Compound	Space group	Method	Remark	Undoped conductivity σ divided by scattering time τ at 600 K [×10¹⁸ per Ω m s]	Undoped conductivity σ divided by scattering time τ at 900 K [×10¹⁸ per Ω m s]
tetragonal Ag2ZnSiO4	I-4, tetragonal	r2SCAN+SOC	The undoped crystal's own electrons and holes change the coefficient by 10 μV/K or more up to 10¹⁸ per cm³ at 600 K and up to 10¹⁹ at 900 K, and the second set's often at heavier doping and lower temperature too. Those values, of which some even have their sign reversed, hang on the gap, and on giving electrons and holes the same relaxation time. r2SCAN usually makes a gap too narrow. HSE06 gives these bands a gap of 2.06 eV	0.0039	0.11